Br4KTl3 (Pm-3m, No. 221); DFT (PBEsol); mean atomic volume: 35.3 A^3/atom
Al3As4In2Sb (R3m, No. 160), same cell size and shape as In2Al3P4Sb; hybrid DFT (HSE06); calculated band gap Eg: 1.46 eV